Q: What does r2SCAN+rVV10 give for Zr(NEtMe)4 adsorbed on bare hexagonal La2O3(0001) (coverage 0.83 per nm², intact)?
A: The min. d(N–La), adsorbate N to surface La is 2.83 angstrom, the min. d(Zr–O), adsorbate Zr to surface O is 2.13 angstrom, the maximum adsorption-induced Zr–N bond length change is 0.101 angstrom, the maximum adsorption-induced C–N bond length change is 0.015 angstrom and the maximum adsorption-induced C–H bond length change is 0.010 angstrom.